DFT results

Compound	Symmetry	Functional	Calculated Eg^SOC [eV]	Density [g/cc]	Formation energy with respect to competing phases [meV/atom]
Mg16In7SbP8N32	Cm, monoclinic	r2SCANh	1.87	4.39	52
PbMg8Hg8Zn15Se32	P-4, tetragonal	HSEsol	1.23	5.72	37